Simulation summary

Within r2SCAN, a substitutional As impurity at the N site paired with a substitutional Zn impurity at the Ga site in hexagonal GaN (in its lowest form at each charge) (remark: the spin is unsure; not checked against measurements) is found to have a transition level above valence band (+1/0) of 0.19 eV, a pressure coefficient of the transition level's height above the valence band (+1/0) of 2 meV/GPa and a pressure coefficient of the transition level's depth below the conduction band (+1/0) of 34 meV/GPa.
Within HSE06, interstitial P in InAl3As4 (space group P-43m) (an ordered alloy) (remark: a lower state may be missing; this method missed its lab check) is found to have a transition level above valence band (+1/-1) of 1.24 eV and a transition level below conduction band (+1/-1) of 0.91 eV.